{"compound": "the gas-phase reaction Ti(NMe2)4 + HF → TiF(NMe2)3 + HNMe2", "method": "PBE0-D3(BJ)", "remark": "not checked against measurements", "reaction enthalpy ΔH_r at T = 298 K [kJ mol⁻¹]": -108.1, "entropy change of the reaction at 298 K and 1 bar [J/(mol K)]": 28}
{"compound": "gas-phase reaction TaF4(NEt2) → TaF4(NHEt) + C2H4", "method": "ωB97M(2)//PBE0-D3(BJ)", "remark": "not checked against measurements", "reaction enthalpy ΔH_r at T = 298 K [kJ mol⁻¹]": 79.5}
{"compound": "gas-phase reaction Sc(OtBu)3 + H2O → Sc(OH)(OtBu)2 + tBuOH", "method": "PBE0-D3(BJ)", "remark": "not checked against measurements", "reaction enthalpy ΔH_r at T = 298 K [kJ mol⁻¹]": 11.4, "entropy change of the reaction at 298 K and 1 bar [J/(mol K)]": 20}
{"compound": "gas-phase reaction Mo(PhEt)2 → Mo(PhEt) + PhEt", "system": "PhEt: ethylbenzene", "method": "PBE0-D3(BJ)", "remark": "not checked against measurements", "reaction enthalpy Δ_rH at T = 298 K [kJ mol⁻¹]": 351.2, "Δ_rS(298 K, 1 bar) [J/(mol K)]": 213}
{"compound": "the gas-phase reaction Al(dmap)I2 → AlI2 + dmap", "system": "dmap: 1-dimethylamino-2-propoxide", "method": "r2SCAN-D4//PBE0-D3(BJ)", "remark": "not checked against measurements", "reaction enthalpy Δ_rH at T = 298 K [kJ mol⁻¹]": 526.4}
{"compound": "gas-phase reaction CH3C(O)CHCO → CH3C(CH)O + CO", "method": "r2SCAN-D4//PBE0-D3(BJ)", "remark": "not checked against measurements; a ground state's spin is unsure", "reaction enthalpy Δ_rH at T = 298 K [kJ mol⁻¹]": 333.4}
{"compound": "bimolecular gas-phase abstraction step SiH3 + ZrCl4 → SiH3Cl + ZrCl3", "method": "r2SCAN-D4//ωB97X-D3(BJ)", "remark": "the same calculation in ωB97M-V missed its lab check on transition metals' reaction enthalpies", "enthalpy change of the reaction at 298 K [kJ mol⁻¹]": 38.1}
{"compound": "gas-phase reaction MoO2Cl2 + HF → MoO2FCl + HCl", "method": "ωB97M-V//PBE0-D3(BJ)", "remark": "not checked against measurements", "reaction enthalpy ΔH_r at T = 298 K [kJ mol⁻¹]": -1.2, "G(products) − G(reactants) at 298 K and 1 bar [kJ mol⁻¹]": -4, "G(products) − G(reactants) at 500 K and 1 bar [kJ mol⁻¹]": -5, "G(products) − G(reactants) at 700 K and 1 bar [kJ mol⁻¹]": -7}